{"compound": "Lu2SeS2", "space_group": "Immm", "method": "r2SCAN+rVV10 shifted to the HSE06 gap", "refractive index at 589 nm (along a)": 2.68, "refractive index at 589 nm (along b)": 2.53, "refractive index at 589 nm (along c)": 2.58}
{"compound": "AgAlSnS4", "space_group": "I-4", "method": "r2SCAN shifted to the HSE06 gap", "refractive index at 589 nm (across c)": 2.53, "refractive index at 589 nm (along c)": 2.48}
{"compound": "RbUTaS6", "space_group": "P312", "method": "r2SCAN+rVV10 shifted to the HSE06 gap", "refractive index at 589 nm (across c)": 3.58, "refractive index at 589 nm (along c)": 2.62}
{"compound": "Na4Ge2Te5", "space_group": "P-1", "method": "r2SCAN+rVV10 shifted to the HSE06 gap", "refractive index at 589 nm (at 35° from c)": 3.01, "refractive index at 589 nm (at 40° from a)": 3.32, "refractive index at 589 nm (at 55° from b)": 3.58}
{"compound": "K2HfS3", "space_group": "Cmcm", "method": "r2SCAN+rVV10 shifted to the HSE06 gap", "refractive index at 589 nm (along a)": 2.11, "refractive index at 589 nm (along b)": 2.15, "refractive index at 589 nm (along c)": 2.33}
{"compound": "LiCuPuSe3", "space_group": "Cmcm", "method": "r2SCAN shifted to the HSE06 gap", "refractive index at 589 nm (along a)": 2.39, "refractive index at 589 nm (along b)": 3.17, "refractive index at 589 nm (along c)": 1.24}
{"compound": "Tl3CeBi3S8", "space_group": "R-3m", "method": "r2SCAN shifted to the HSE06 gap+SOC", "refractive index at 589 nm (across c)": 4.01, "refractive index at 589 nm (along c)": 4.00}
{"compound": "La(SeO3)2", "space_group": "P21/c", "method": "r2SCAN shifted to the HSE06 gap", "refractive index at 589 nm (nearly perpendicular to the ab plane)": 0.42, "refractive index at 589 nm (along b)": 2.00, "refractive index at 589 nm (at 4° from a)": 2.10}
{"compound": "CsCuHfS3", "space_group": "Cmcm", "method": "r2SCAN shifted to the HSE06 gap", "refractive index at 589 nm (along a)": 2.77, "refractive index at 589 nm (along b)": 2.42, "refractive index at 589 nm (along c)": 2.95}
{"compound": "Cs2KMn3F12", "space_group": "C2/c", "method": "r2SCAN+U shifted to the HSE06 gap", "refractive index at 589 nm (nearly perpendicular to the bc plane)": 1.55, "refractive index at 589 nm (along b)": 1.56, "refractive index at 589 nm (at 10° from c)": 1.59}
{"compound": "terlinguaite (Hg2OCl)", "method": "r2SCAN shifted to the HSE06 gap", "refractive index at 589 nm (at 15° from a)": 2.39, "refractive index at 589 nm (along b)": 2.71, "refractive index at 589 nm (at 31° from c)": 2.72, "experiment": "refractive index = 2.64 (terlinguaite, at 589 nm, biaxial crystal)"}
{"compound": "KLi2SbCl6", "space_group": "R-3", "method": "r2SCAN+rVV10 shifted to the HSE06 gap", "refractive index at 589 nm (across c)": 1.91, "refractive index at 589 nm (along c)": 1.86}
{"compound": "CsRb2Mo3F12", "space_group": "R-3m", "method": "r2SCAN+U shifted to the HSE06 gap", "refractive index at 589 nm (across c)": 1.53, "refractive index at 589 nm (along c)": 1.57}
{"compound": "Ga2Te2S", "space_group": "Imm2", "method": "r2SCAN+rVV10 shifted to the HSE06 gap", "refractive index at 589 nm (along a)": 3.19, "refractive index at 589 nm (along b)": 3.19, "refractive index at 589 nm (along c)": 3.03}
{"compound": "KCrF3", "space_group": "P4/mmm", "method": "r2SCAN+U shifted to the HSE06 gap", "refractive index at 589 nm (across c)": 1.49, "refractive index at 589 nm (along c)": 1.51}
{"compound": "C9H9N5O", "space_group": "P-1", "method": "r2SCAN+rVV10 shifted to the HSE06 gap", "refractive index at 589 nm (at 28° from b)": 1.56, "refractive index at 589 nm (at 18° from a)": 2.03, "refractive index at 589 nm (at 28° from c)": 2.70}
{"compound": "NaAuF5", "space_group": "P-1", "method": "r2SCAN shifted to the HSE06 gap", "refractive index at 589 nm (at 45° from c)": 1.66, "refractive index at 589 nm (at 34° from a)": 1.70, "refractive index at 589 nm (at 42° from b)": 1.76}
{"compound": "SrAlSiH", "space_group": "P3m1", "method": "r2SCAN shifted to the HSE06 gap", "refractive index at 589 nm (across c)": 4.31, "refractive index at 589 nm (along c)": 3.82}
{"compound": "Cs3Hg2Cl7", "space_group": "I4/mmm", "method": "r2SCAN+rVV10 shifted to the HSE06 gap", "refractive index at 589 nm (across c)": 1.95, "refractive index at 589 nm (along c)": 1.94}
{"compound": "Tl5NpS5", "space_group": "P-1", "method": "r2SCAN+rVV10 shifted to the HSE06 gap", "refractive index at 589 nm (nearly perpendicular to the bc plane)": 3.41, "refractive index at 589 nm (at 8° from b)": 3.50, "refractive index at 589 nm (nearly perpendicular to the ab plane)": 3.98}
{"compound": "Rb-struvite (RbMgPO4·6H2O)", "method": "r2SCAN+rVV10 shifted to the HSE06 gap", "refractive index at 589 nm (along a)": 1.50, "refractive index at 589 nm (along b)": 1.51, "refractive index at 589 nm (along c)": 1.51}
{"compound": "C26H22N4O2", "space_group": "P-1", "method": "r2SCAN+rVV10 shifted to the HSE06 gap", "refractive index at 589 nm (at 34° from b)": 1.64, "refractive index at 589 nm (at 41° from c)": 1.91, "refractive index at 589 nm (at 38° from a)": 2.10}
{"compound": "V(SO4)F", "space_group": "P-1", "method": "r2SCAN+U shifted to the HSE06 gap", "refractive index at 589 nm (at 53° from a)": 1.70, "refractive index at 589 nm (at 42° from a)": 1.74, "refractive index at 589 nm (at 54° from c)": 1.78}
{"compound": "C20H13BrO2S", "space_group": "P-1", "method": "r2SCAN+rVV10 shifted to the HSE06 gap", "refractive index at 589 nm (at 36° from a)": 1.73, "refractive index at 589 nm (at 23° from b)": 1.92, "refractive index at 589 nm (at 40° from c)": 2.34}